First-principles data

r²SCAN-D4/SMD//B3LYP-D4 gives the aqueous cleavage of the Si-C bond of Si(OSiH3)(OH)2-CH3 (a cluster model of a low-k organosilicate) by water (helped by ethylenediamine) (3 further explicit waters, etchant at 1 mol/L, associative path) (remark: this method missed its lab check; the change with temperature is unreliable) a per-bond log10 TST rate (rate in s⁻¹) for 1 M etchant at T = 80 °C of -9.0.